Simulation summary

formula, space group, theory, result
tetragonal U2AuSb4, #115, r²SCAN+rVV10, closest Au–Sb contact distance 2.73 Å; nearest-neighbour Sb–Sb distance 3.10 Å; closest U–Sb contact distance 3.19 Å
trigonal La2Au4ZnSn, #164, r²SCAN, closest Au–Zn contact distance 2.81 Å; closest Au–Sn contact distance 2.91 Å; closest La–Au contact distance 3.06 Å
hexagonal Pr2Mn3Cu9As7, #174, r²SCAN, closest Cu–As contact distance 2.44 Å; closest Mn–As contact distance 2.60 Å; closest Pr–As contact distance 3.05 Å
NiAuBi, F-43m, r²SCAN, closest Ni–Au contact distance 2.68 Å; closest Ni–Bi contact distance 2.68 Å
YbNi2As2, I4/mmm, r²SCAN, closest Ni–As contact distance 2.33 Å; closest Yb–As contact distance 3.11 Å
Sc2ZrCo, Cmcm, r²SCAN, closest Zr–Co contact distance 2.50 Å; closest Sc–Co contact distance 2.63 Å
Y2HfZn6, P6/mmm, r²SCAN, nearest-neighbour Zn–Zn distance 2.47 Å; closest Hf–Zn contact distance 2.99 Å; closest Y–Zn contact distance 3.06 Å
cubic ordered LaIn0.5Ga0.5, #225, r²SCAN, closest La–Ga contact distance 3.35 Å; closest La–In contact distance 3.35 Å
orthorhombic SrPd6Ag6, #71, r²SCAN, nearest-neighbour Pd–Pd distance 2.67 Å; closest Pd–Ag contact distance 2.71 Å; nearest-neighbour Ag–Ag distance 2.73 Å; closest Sr–Ag contact distance 3.26 Å
C12H11ClO, Cc, r²SCAN+rVV10, closest C–H contact distance 1.08 Å; closest C–O contact distance 1.23 Å; nearest-neighbour C–C distance 1.37 Å; closest C–Cl contact distance 1.74 Å
tetragonal Ti3Sb, #140, r²SCAN, nearest-neighbour Ti–Ti distance 2.62 Å; closest Ti–Sb contact distance 2.75 Å
hexagonal BaAg2In9, #191, r²SCAN, closest Ag–In contact distance 2.68 Å; closest Ba–In contact distance 3.90 Å
monoclinic Ba2IrS, #11, r²SCAN+rVV10, nearest-neighbour Ir–Ir distance 2.42 Å; closest Ba–S contact distance 3.12 Å
cubic Zr2MnRh, #225, r²SCAN, closest Zr–Mn contact distance 2.86 Å; closest Zr–Rh contact distance 2.86 Å
orthorhombic Cu7S4, #62, r²SCAN, closest Cu–S contact distance 2.23 Å
BaSnF6, Fm-3m, r²SCAN, closest Sn–F contact distance 1.97 Å; closest Ba–F contact distance 2.59 Å
monoclinic Tl3Y2AcTe6, #12, r²SCAN+rVV10, closest Y–Te contact distance 3.10 Å; closest Ac–Te contact distance 3.28 Å; closest Tl–Te contact distance 3.36 Å
hexagonal La2RhAs2, #194, r²SCAN+rVV10, closest Rh–As contact distance 2.47 Å; closest La–As contact distance 3.07 Å
hexagonal Sr2PdZn2P3, #194, r²SCAN, closest Pd–P contact distance 2.37 Å; closest Zn–P contact distance 2.46 Å; closest Sr–P contact distance 3.08 Å
MgPd2ZnAl2, P-3m1, r²SCAN, closest Pd–Al contact distance 2.60 Å; closest Mg–Zn contact distance 2.70 Å
RhCuZn2, I4/mmm, r²SCAN, closest Cu–Zn contact distance 2.58 Å; closest Rh–Zn contact distance 2.58 Å
Sc2InIO8, Cmmm, r²SCAN, closest I–O contact distance 1.88 Å; closest Sc–O contact distance 2.01 Å; closest In–O contact distance 2.05 Å
tetragonal PrMo2Si2C, #123, r²SCAN, closest Mo–C contact distance 2.11 Å; nearest-neighbour Si–Si distance 2.43 Å; closest Pr–C contact distance 2.72 Å
tetragonal Am2Ti2O5S2, #139, r²SCAN, closest Ti–O contact distance 1.80 Å; closest Am–O contact distance 2.48 Å; closest Am–S contact distance 2.84 Å